Computed values

According to PET-OMat-S (machine-learned potential), Sc2CoIn (P4/mmm) (-1.5% biaxial strain in the (100) plane) has an atomic volume of 18.6 Å³ per atom.